First-principles data

formula & symmetry & system & method & result \\
\hline
FeTiO3 (iron titanium trioxide) & Cc & - & r2SCAN+U & elastic shear modulus 72.8 GPa; elastic modulus 192 GPa \\
Pd5Cu10Sn3 & I4mm & - & r2SCAN & volumetric mass density 9.81 g/cm³; cohesive energy per atom 3.99 eV atom⁻¹; electronic density of states at the Fermi level N(E_F) 0.339 per eV per atom \\
Hg3CrO6 & P-1 & - & PBEsol, on the structure from r2SCAN+rVV10 & PBEsol high-frequency dielectric constant 6.04 \\
Cs2PbZnF6 & Fm-3m & - & r2SCAN+rVV10 & net spin moment 0.00 μ_B/atom \\
NiMnF6 & R-3 & start: HSE06 & spin-polarised G0W0 from HSE06 & height of the lowest empty d state above the conduction band bottom from one-shot GW on top of HSE06 0.00 eV \\
AgMnO2 & C2/m & start: r²SCAN & spin-polarised G0W0 from r2SCAN & r²SCAN-based G₀W₀ offset of the lowest unoccupied d level above the conduction band edge 0.00 eV \\
Ag2AlCrO4 & R-3m & - & r2SCAN & calculated minimum direct band gap 1.69 eV \\
YBiO2Br2 & P4/nmm & - & HSE06 & calculated bandgap energy 3.35 eV \\
Cs3NiO2 & Pnnm & - & r2SCAN+rVV10 & volume 27.2 Å^3/atom \\
ordered Sr0.5Ca0.5Sb2 & Pm & - & r2SCAN & volume 31.1 Å^3/atom \\
Na2MgSnS4 & I-4 & - & r2SCAN+rVV10 & net spin moment 0.00 μ_B/atom \\
YB6 (yttrium hexaboride) & Pm-3m & - & PBE & volume 9.8 Å^3/atom \\
LiClO4 & I-4 & - & HSE06 & calculated bandgap energy 8.31 eV \\
CaMgF4 & I4_1/a & - & DD-r2SCANH & DD-r²SCANH E_g(min. direct) − E_g(fundamental) 0.05 eV \\
NbHS2 & P6_3/mmc & - & r2SCAN+rVV10 & volume 15.2 Å^3/atom \\
Li7SiF3 & P4/mmm & - & HSE06 & calculated bandgap energy 0.00 eV \\